compound  symmetry  case  method  median optical transition energy [eV]
Na4Y2ScInS8  C2/m, No. 12  -  Hartree-Fock  13.80
BaSn2O3  C2/c, No. 15  at 2 GPa  MS1  4.653
wurtzite GaAs  P63mc, No. 186  strained +3.6% in shear between [0001] and [1-100]  HSE06+BSE  3.766
K2PdBr3Cl  Amm2, No. 38  -  PBEsol  7.513